DFT results

1. SiF2I2(ads) → SiF2I(ads) + I(ads) on CoSi2(110) with mixed Co/Si termination: harmonic transition-state theory on optB88-vdW//rev-vdW-DF2 (remark: the same calculation in rev-vdW-DF2 missed its lab check on barriers) lg(k_fwd/s⁻¹) at 200 °C 10.8, lg(k_fwd/s⁻¹) at 300 °C 11.1, lg(k_fwd/s⁻¹) at 400 °C 11.3, log10 of the reverse reaction rate per site in s⁻¹ at unit coverages and 300 °C -1.3, log10 of the reactive uptake coefficient per gas-surface collision at T = 300 °C 0.0
2. adsorbed Ni(CH2CHCH2)2 splitting into adsorbed Ni(CH2CHCH2) and adsorbed CH2CHCH2 on the Si-terminated (111) facet of NiSi2, precovered with 5.2 CH2CHCH2 nm⁻², 1.15 nm² cell: harmonic transition-state theory on r2SCAN+rVV10//rev-vdW-DF2 (remark: the same calculation in rev-vdW-DF2 missed its lab check on clean surfaces' barriers; the surface itself rearranges; it may split as it lands; the layer has a lower arrangement that the search missed; the layer rearranges into a higher form than its reference, and a lower one may exist; the search may have missed a lower arrangement of the layer; may be too fast, as any rise to the separated fragments isn't counted) lg(k_fwd/s⁻¹) at 200 °C 3.2, lg(k_fwd/s⁻¹) at 300 °C 4.4, lg(k_fwd/s⁻¹) at 400 °C 5.2